Computed values

cubic Zn7Mo (Fm-3m, #225), P(i) defect by DFT (r2SCAN) => ΔV_rel(P_i) 20.3 Å^3, total magnetic moment of the cell with one extra P atom relative to the pristine cell 0.00 Bohr magnetons
tetragonal Ga2SiTe (I-42d, #122), P(i) defect by r2SCAN+rVV10 => ΔV_rel(P_i) 20.3 Å^3, total magnetic moment of the cell with one extra P atom relative to the pristine cell 1 Bohr magnetons
monoclinic Ir2InO6 (P21/m, #11), P(i) defect by DFT (r2SCAN) => ΔV_rel(P_i) 19.3 Å^3, total magnetic moment of the cell with one extra P atom relative to the pristine cell 1.33 Bohr magnetons
orthorhombic Zr3N4 (trizirconium tetranitride) (Pnma, #62), P(i) defect by DFT (r2SCAN) => ΔV_rel(P_i) 12.4 Å^3, total magnetic moment of the cell with one extra P atom relative to the pristine cell 0.00 Bohr magnetons